First-principles data

| Crystal | Symmetry | System | Method | Remark | Result | expt. |
|---|---|---|---|---|---|---|
| FeSc$_4$SeS$_2$ | P2/m | - | HSE12s | - | atomic volume 18.7 Å3/atom | - |
| AgInSeTe | R3m | +1.2% biaxial strain in the (0001) plane | DFT (PBEsol) | - | DOS within ~0.2 eV of E$_F$ 0.274 states/eV per atom; energy relative to the unstrained structure 2.046 meV per atom; average in-plane stress (σ$_{xx}$ + σ$_{yy}$)/2 (tensile > 0) 0.992 GPa | - |
| Rb2SiSb2 | Ibam | +0.5% biaxial strain in the (010) plane | MACE-MPA-0 (machine-learned potential) | - | atomic volume 39.9 Å3/atom | - |
| ScMn5 | P6/mmm | on the lattice of ScCo5 | DFT (LDA) | - | DOS within ~0.2 eV of E$_F$ 1.683 states/eV per atom; largest on-site spin moment 0.000 μ_B | - |
| carbon diselenide | P4$_2$/mnm | - | r2SCAN+D3(BJ) | - | G$_{VRH}$ 2.10 GPa; Young's modulus (Voigt–Reuss–Hill average) 5.57 GPa; single-crystal elastic constant C11 6.26 GPa; single-crystal elastic constant C12 4.07 GPa; single-crystal elastic constant C13 5.50 GPa | - |
| Cs2PbZn2S4 | C2/m | - | PET-OMat-S (machine-learned potential) | - | lowest ω$_{opt}$(Γ) (< 0 if imaginary) 38.75 cm^-1 | - |
| FePd6Co | P4/mmm | - | DFT (PBEsol) | - | net magnetic moment μ 0.90 μB/atom | - |
| Ag3In2 | Fddd | - | SevenNet-0 (machine-learned potential) | - | atomic volume 20.6 Å3/atom | - |
| manganese ditelluride | Fd$\bar{3}$m | - | DFT (LDA) | doubtful: it includes the strain energy of another functional's geometry | ΔE$_f$ -0.01 eV/atom | MnTe2 (Pa-3): formation enthalpy = -125.6 kJ/mol |
| MgCoGe | P4/nmm | - | DFT (r2SCAN) | - | atomic volume 15.2 Å3/atom | - |
| NpAg$_4$O$_5$ | I4/m | - | PBEsol+SOC | - | DOS within ~0.2 eV of E$_F$ 0.350 states/eV per atom | - |
| mu-Co$_7$Nb$_6$ | R$\bar{3}$m | at p = 20 GPa | DFT (PBEsol) | - | DOS within ~0.4 eV of E$_F$ 1.175 states/eV per atom; largest on-site spin moment 0.027 μ_B; spin polarization near the Fermi level -1.96 % | - |
| iron monoxide | P6$_3$/mmc | magnetic configuration: parallel | DFT (PBEsol) | - | net magnetic moment μ 2.00 μB/atom | - |
| AlPt$_2$Ti | P4/mmm | - | SCAN | - | calculated energy gap 0.00 eV | - |
| Fe$_4$Sr$_2$GeP$_3$ | Amm2 | - | vdW-DF-C09 | - | DOS within ~0.2 eV of E$_F$ 0.550 states/eV per atom | - |
| dibismuth triselenide | P31c | +2% isotropic strain within the (10$\bar{1}$0) plane | DFT (r2SCAN) | - | effective mass of electrons 0.27 m₀ | unstrained Bi2Se3 (trigonal, R-3m): electron mass = 0.15 m_e (density-of-states) |